Computed values

the gas-phase reaction InH2(OEt) → InH3 + MeCHO was studied in PBE0-D3(BJ), where its magnitude of the transition state's imaginary frequency equals 593 cm-1, its C-H distance in the transition state (breaking bond) equals 1.768 Å, its In-O distance in the transition state (breaking bond) equals 2.266 Å and its In-H distance in the transition state (forming bond) equals 1.849 Å.

the gas-phase reaction ZnMe(OtBu) → ZnMe(OH) + Me2C=CH2 was studied in PBE0-D3(BJ), where its magnitude of the transition state's imaginary frequency equals 1866 cm-1, its C-H distance in the transition state (breaking bond) equals 1.389 Å, its O-C distance in the transition state (breaking bond) equals 1.889 Å and its O-H distance in the transition state (forming bond) equals 1.239 Å.

the gas-phase reaction ZrCp(OiPr)3 → ZrCpH(OiPr)2 + Me2CO was studied in PBE0-D3(BJ), where its magnitude of the transition state's imaginary frequency equals 72 cm-1, its C-H distance in the transition state (breaking bond) equals 2.211 Å, its Zr-O distance in the transition state (breaking bond) equals 2.446 Å and its Zr-H distance in the transition state (forming bond) equals 1.898 Å.

the gas-phase reaction SiCl3OCH(CH3)2 → CH3CHCH2 + SiCl3OH was studied in PBE0-D3(BJ), where its magnitude of the transition state's imaginary frequency equals 1149 cm-1, its C-H distance in the transition state (breaking bond) equals 1.224 Å, its C-O distance in the transition state (breaking bond) equals 2.225 Å and its O-H distance in the transition state (forming bond) equals 1.508 Å.